DFT results

Task: estimate the rev-vdW-DF2 result for Sb2SSe2 in R-3m.
Answer: bulk modulus 39 GPa

Q: What does HSE06 give for Te at the As position (6-fold site) in WAs2 in C2/m, monoclinic (1 out of 24)?
A: The density of states within about 0.4 eV of the Fermi level is 0.302 states/eV per atom.